With r²SCAN, we obtain for ZrNiPt6 in C2/m, monoclinic a site moments (Zr) of -0.04 μB and a site moments (Ni) of 0.98 μB. Calculations on ScCrCl6 in C2 with r2SCAN+U+rVV10 yield a site moments (Cr) of 2.74 μB. With r²SCAN, we obtain for La3ScMg4 in P4/mmm, tetragonal a site moments (Sc) of 0.04 μB. Calculations on BaCuZn2F8 in P-1 with r2SCAN+U yield a site moments (Cu) of 0.81 μB. With r²SCAN, we obtain for AgPdIrO6 in P-31c, trigonal a site moments (Ag) of -0.05 μB, a site moments (Pd) of 0.04 μB, a site moments (Ir) of 0.73 μB and a site moments (O) of 0.13 μB. Calculations on EuMnH5 in Pnma, orthorhombic with r²SCAN yield a site moments (Eu) of 6.54 μB and a site moments (Mn) of -1.47 μB. With r2SCAN+rVV10, we obtain for Fr2RuCl6 in Fm-3m, cubic a site moments (Ru) of 1.35 μB and a site moments (Cl) of 0.05 μB. Calculations on EuMg2OsH8 in P-3m1, trigonal with r²SCAN yield a site moments (Eu) of 6.78 μB. Calculations on La3CoRh in P21/m, monoclinic with r²SCAN yield a site moments (Co) of 1.47 μB. Calculations on ScZr2Si2 in P4/mbm, tetragonal with r²SCAN yield a site moments (Sc) of 0.18 μB and a site moments (Zr) of 0.12 μB. With r2SCAN+U+rVV10, we obtain for Rb3Mn2Br8 in R-3m, rhombohedral a site moments (Mn) of 4.24 μB. With r²SCAN, we obtain for ScVSi in P4/nmm, tetragonal a site moments (Sc) of 0.22 μB and a site moments (V) of 0.11 μB. Calculations on Mg2NiPd9 in P4/mmm, tetragonal with r²SCAN yield a site moments (Ni) of 1.01 μB. Calculations on Sc2Co3Zn in P63/mmc, hexagonal with r²SCAN yield a site moments (Sc) of -0.28 μB and a site moments (Co) of 1.65 μB. Calculations on Ba2CuMgCr2F14 in C2/c, monoclinic with r2SCAN+U yield a site moments (Cu) of -0.80 μB and a site moments (Cr) of 2.39 μB. Calculations on NbPo2 in R3m, rhombohedral with r2SCAN+rVV10 yield a site moments (Nb) of 0.74 μB.